DFT results

Crystal; System; Theory; Remark; Zn 2p3/2 binding energy (referenced to the vacuum level of the adsorbate-free surface, calibrated to one measured line) [eV]
fluorinated wurtzite ZnO(10-10), with 11.9 F per nm²; "surface Zn atom (bonded to F, and to C of the adsorbate; 0.4 Å above the adsorbate-free surface's top heavy atom) beside reacted GaMe3 (split into C2H6Ga (on F and O) and CH3 (on Zn)), coverage 0.75 per nm²"; PBEsol ΔSCF on r²SCAN+rVV10 geometries; "its lab check passed, but had no case like this; the surface is metastable, as it has a lower form; its calibration, in a metal, may not carry over; other products may be lower"; 1029.04